First-principles data

With DFT (LDA), we obtain for SiGe3C4 [P-43m] a volume per atom of 11.3 Å³/atom.
With DFT-PBEsol, we obtain for AgIn2Sb [Cm] a volume per atom of 23.5 Å³/atom.